Calculated properties

orthorhombic NaBiCu2O4 (Cmcm) by r2SCAN => largest atomic moment 0.50 μB, magnetisation 0.00 T, lead of parallel spins over the best other order -85 meV per magnetic atom